Task: estimate the r2SCAN+rVV10 result for one CO2 molecule in porous OSG (SiCOH) network of composition Si27C18O45H54 with three Si atoms for every two methyl groups (static geometry at the minimum-energy site of one simulation cell, centre 2.64 Å from the closest atom of the guest-free glass, closest contact O···H = 2.58 Å) (remark: the glass is a bond-switching model).
Answer: QTAIM charge of the molecule -0.03 e, r_max (longest bond in the molecule) 1.169 Å, greatest distance moved by any atom of the glass 0.23 Å and strain energy E_strain of the host glass 0.02 eV

Q: What does r2SCAN+rVV10 give for a Pca2_1 ZrO2 (011) slab in vacuum (8 cation layers) (polar direction c, surface excess of 3 O per 38 Å² on each side, as peroxo species) (remark: not checked against measurements)?
A: The mean bond length in cation plane 7 from the P+ surface is 2.138 Å and the mean bond length in cation plane 8 from the P+ surface is 2.163 Å.

Task: estimate the RPBE//rev-vdW-DF2 result for the fragmentation of adsorbed Al(CH3)F2 into AlF2 and CH3 adspecies on Al-terminated Al3Ta(110).
Answer: activation barrier relative to the adsorbed reactant 0.97 eV and E_TS − E(gas-phase reactant) -0.45 eV

Task: estimate the optB88-vdW//rev-vdW-DF2 result for Mo(CH2CHCHCH2)(ads) → Mo(CH2CHCCH2)(ads) + H(ads) on the Mo(110) surface (remark: the same calculation in rev-vdW-DF2 missed its lab check).
Answer: activation barrier relative to the adsorbed reactant 0.92 eV

Q: What does r²SCAN give for interstitial H next to interstitial O in InGaZnO4 in P2/m (Ga and Zn ordered in rows, charge -1, C1 but nearly Cs symmetry, local vibrational mode: the highest of 4 found about its light atoms, mainly a stretch of O-H) (remark: the defect has a further local mode, which wasn't calculated)?
A: The harmonic frequency shift on replacing the defect's hydrogen with deuterium is -1037.5 cm^-1, the ratio of harmonic wavenumbers before and after replacing the H atom in the defect with deuterium is 1.377 and the ν_harm(¹⁸O) − ν_harm(¹⁶O) for isotopic substitution of the defect O is -11.4 cm^-1.

Task: estimate the r²SCAN result for the Ru-decorated Σ3(111)/[1-10] coherent twin GB in fcc-Cu (substitutional (Cu replaced), solute loading 3.01 atoms per nm²) (remark: the solute's site lies off the boundary plane).
Answer: minimum Ru-Cu distance 2.53 Å, Bader charge on the ruthenium solute -0.25 e and increase in normal expansion over the pure, solute-free grain boundary 0.07 Å

Task: estimate the ωB97M-V//r2SCAN+rVV10 result for the reaction [C2H3O2]* + MoO2Br2 → Br* + [C2H3O2]MoO2Br at a full inhibitor layer of acetic acid (bound by AcOH + OH* → C2H3O2* + H2O; 3.4 per nm²) on amorphous SiO2 with 4.1 OH per nm² (1.45 nm² cell) (remark: not checked against measurements; one patch of a glass that a learned potential made; the slab has a lower form).
Answer: overall reaction energy, separated reactants to separated products 0.79 eV

Task: estimate the PBEsol + Boltzmann transport with a constant mean free path result for AlB2-type MgB2 in P6/mmm (after r2SCAN structural relaxation) (remark: not checked against measurements).
Answer: Δρ_⊥/ρ_0 (orbital, averaged over three axes, Bλ = 100 T·nm) 0.22 %, Δρ_⊥/ρ_0 (orbital, averaged over three axes, Bλ = 1000 T·nm) 13 %, longitudinal orbital MR (three-axis average, field × mean free path = 100 T nm) 0.062 % and longitudinal orbital MR (three-axis average, field × mean free path = 1000 T nm) 3.7 %

Task: estimate the ωB97M(2)//PBE0-D3(BJ) result for the gas-phase reaction Al(CH3CH(CH2)CH3)2I → Al(CH3CH(CH2)CH3)2 + I (remark: not checked against measurements).
Answer: ΔH_r(T = 298 K) 371.8 kJ mol⁻¹

Q: What does r2SCAN on r2SCAN+rVV10 geometries give for a surface N atom (bonded to H and 2 Si; donating an H bond to O; 0.3 Å below the adsorbate-free surface's top heavy atom) beside reacted acetylacetone (enol) (split into C5H7O2 (on N and Si) and H (on N)) on bare (0001) β-Si3N4 (areal coverage of 0.67 per square nanometer) (remark: the surface is metastable, as it has a lower form; other products may be lower)?
A: The initial-state Bader charge of N (no core hole) is -2.01 e and the Bader charge on N in the core-hole state, including the charge of the hole is -1.58 e.

Task: estimate the B3LYP-D4/C-PCM result for the second transition state in the aqueous cleavage of the Ta-N bond of TaO(OH)2-NHTaO(OH)2 (a cluster model of the oxidised surface of a nitride of Ta) by HO2⁻ (keeping its O-O bond) (3 further explicit waters, etchant at 1 mol/L, a path on which the metal first binds the new group; at this point: Ta-N breaks).
Answer: distance between the central Ta and the leaving N 3.352 Å and imaginary frequency magnitude 42 cm^-1

Task: estimate the ωB97M-V/C-PCM//B3LYP-D4 result for the aqueous cleavage of the Si-Si bond of Si(OH)3-SiH3 (a cluster model of silicon) by HF (2 further explicit waters, etchant at 1 mol/L, associative path) (remark: this method missed its lab check).
Answer: effective activation Gibbs energy at 25 °C (maximum rise above the lowest preceding minimum, reactants included) 96.6 kJ mol⁻¹ and lg(k/s⁻¹) per bond from Eyring theory at 25 °C and c(etchant) = 1 mol/L -4.1